## Cs3Na2NpCl9 (P-3m1)
hybrid DFT (HSE06) results
calculated Eg (direct): 2.63 eV

## KNdP4O12 (C2/c)
DFT (r2SCAN) results
B0: 31 GPa

## Li2CdGe (Fm-3m)
DFT (r2SCAN) results
mean Bader effective charge QB of Li: 0.85 e
mean Bader effective charge QB of Cd: -0.34 e
mean Bader effective charge QB of Ge: -1.36 e

## Cs2VW3O12 (R-3m)
r²SCAN+U results
E_f: -2.34 eV atom⁻¹

## ScPSe (Pnma)
DFT (r2SCAN) results
imaginary part of the interband dielectric function at 3 eV: 18
imaginary part of the interband dielectric function at 5 eV: 13

## Mg3Cu8In (P3m1)
DFT (r2SCAN) results
imaginary part of the interband dielectric function at 3 eV: 8.3
imaginary part of the interband dielectric function at 5 eV: 4.6

## Tl5AuCl4 (I4/m)
r²SCAN+rVV10 results
electric field gradient Vzz at Cl: -0.36 ×10²¹ V/m²
Cl-site field-gradient asymmetry parameter: 0.56
magnitude of e²qQ/h at the Cl site: 0.717 MHz
position of the highest-frequency peak in the chlorine NQR spectrum: 0.377 MHz

## YbNiIn4 (Cmcm)
DFT (r2SCAN) results
remark: metallic, and in good metals electrons carry most of the heat
ratio of bulk modulus to shear modulus: 2.09
longitudinal sound velocity: 3.55 km/s
shear sound velocity: 1.92 km/s
vm: 2.14 km/s
Debye temperature θD: 228 K
κph,min: 0.53 W/m·K

## Y2Rh3Zn (P63/mmc)
DFT (r2SCAN) results
⟨ε2^inter⟩ (800–2500 nm): 42

## Sr2BiZrO6 (P21/c)
DFT (r2SCAN) results
Bader volume averaged over Sr sites: 16.7 Å3
Bader volume averaged over Bi sites: 14.9 Å3
Bader volume averaged over Zr sites: 10.1 Å3
Bader volume averaged over O sites: 14.8 Å3

## HoSF (P4/nmm)
DFT (r2SCAN) results
stiffness coefficient c11: 203 GPa
stiffness coefficient c12: 82.2 GPa
stiffness coefficient c13: 82.3 GPa
stiffness coefficient c33: 186 GPa
stiffness coefficient c44: 63.8 GPa
stiffness coefficient c66: 86.8 GPa

## RbTlSbF5 (Cmcm)
DFT (r2SCAN) results
electric field gradient Vzz at Rb: -2.50 ×10²¹ V/m²
Rb-site field-gradient asymmetry parameter: 0.21
magnitude of e²qQ/h at the Rb site: 8.07 MHz
position of the highest-frequency peak in the rubidium NQR spectrum: 4.06 MHz
electric field gradient Vzz at Tl: 1.26 ×10²¹ V/m²
Tl-site field-gradient asymmetry parameter: 0.51

## Cs3OsH7 (Fmm2)
r²SCAN+SOC results
spin-orbit-induced spin splitting in the valence band: 0.00 meV
SOC-induced conduction-band spin splitting: 0.00 meV

## C6H4PbS2 (P21/c)
r²SCAN+rVV10 results
energy separation between the two highest valence bands: 0.00 eV

## HfZr2Ni4Bi4 (I-42m)
DFT (r2SCAN) results
energy above the convex hull: 0.0 meV per atom
atomization energy per atom: 4.55 eV atom⁻¹
ρ_calc: 10.14 g/cm3
SOC-corrected formation energy: -0.373 eV atom⁻¹

## C4H12Br4PtS2 (P21/c)
hybrid DFT (HSE06) results
calculated band gap Eg: 2.79 eV